Simulation summary

| crystal | symmetry | theory | mean atomic volume [Å³/atom] |
|---|---|---|---|
| Ti2TaWSi4 | Pmm2 | DFT-PBEsol | 14.8 |
| HfZr2N3 | P-3m1 | DFT-PBEsol | 11.6 |
| ordered Ga0.4Al0.6As0.4Sb0.6 | Cm | DFT-PBE | 27.4 |
| PtNiCuAl2 | P3m1 | EAM (force field) | 14.6 |
| V2WTi | Fm-3m | DFT-PBEsol | 14.3 |
| Cu3Al4 | C2/m | DFT-PBE | 14.2 |
| Si5Ge3 | P-43m | DFT-PBEsol | 20.9 |
| RuNiSi2 | Pmn21 | PET-OMat-S (machine-learned potential) | 13.0 |